Simulation summary

DSH predicts that BaNiO3 (space group P6_3mc, hexagonal) (under biaxial strain of +0.75% in the (0001) plane) has a computed band gap of 4.0 eV.
HSE06 gives Ga2TaSbO8 (space group Cmmm, orthorhombic) a longest distance from Ga to its first shell of neighbours of 2.031 Å.